{"formula": "RuCoNiAl3", "sg": "P4mm", "case": "+2% biaxial strain in the (110) plane", "xc": "HSE03", "calculated E_gap [eV]": 0.0}
{"formula": "monoclinic SnSr₂O₂S₂", "sg": "C2/m", "xc": "DD-PBE0", "calculated E_gap [eV]": 3.9}
{"formula": "cubic Zn₃CaSe₄", "sg": "P4̄3m", "xc": "DD-r2SCANH", "calculated E_gap [eV]": 2.8}
{"formula": "tetragonal beryllium monosulfide (BeS)", "sg": "P4/nmm", "xc": "LDA", "calculated E_gap [eV]": 2.9, "expt.": "BeS (F-43m): band gap = 5.5 eV"}
{"formula": "orthorhombic ZnCs₂I₃Cl", "sg": "Immm", "xc": "HSE06", "calculated E_gap [eV]": 2.7}
{"formula": "orthorhombic Rh₅Ti", "sg": "Cmmm", "case": "ε_[001] = +1%, uniaxial", "xc": "HISS", "calculated E_gap [eV]": 0.0}
{"formula": "trigonal Ga₂Al₂SrBaO₈", "sg": "P3̄", "case": "(0001) in-plane biaxial strain of +1%", "xc": "DD-RSH-CAM", "calculated E_gap [eV]": 7.4}
{"formula": "monoclinic GaY₂Si₂", "sg": "C2/m", "xc": "HSE06", "calculated E_gap [eV]": 0.0}
{"formula": "rhombohedral Zn₂Au₂Pd", "sg": "R3̄m", "case": "(0001) in-plane biaxial strain of -1.5%", "xc": "HSE06", "calculated E_gap [eV]": 0.0}
{"formula": "orthorhombic Au₂Pd₃Hf", "sg": "Cmmm", "xc": "PBEsol", "calculated E_gap [eV]": 0.0}
{"formula": "triclinic NBrCl", "sg": "P1̄", "case": "(100) in-plane biaxial strain of +2.4%", "xc": "GW (G₀W₀@HSE06)", "calculated E_gap [eV]": 5.0}
{"formula": "rhombohedral BiSn₂SbS₅", "sg": "R3m", "xc": "HSE06", "remark": "doubtful: the gap is so narrow that the bands may be crossed or inverted", "calculated E_gap [eV]": 0.1}
{"formula": "rhombohedral Ta₄Ti", "sg": "R3̄m", "case": "(0001) plane strained biaxially by -3.6%, remaining dimensions unchanged", "xc": "HISS", "calculated E_gap [eV]": 0.0}
{"formula": "Co2P2SeS", "sg": "P21", "xc": "optPBE-vdW", "calculated E_gap [eV]": 0.9}
{"formula": "tetragonal Zr₂HfSiO₈", "sg": "I4̄2m", "xc": "DSH", "calculated E_gap [eV]": 6.9}
{"formula": "tetragonal ordered BeS₀.₅Se₀.₅", "sg": "I4̄2d", "xc": "HSE06", "calculated E_gap [eV]": 3.7}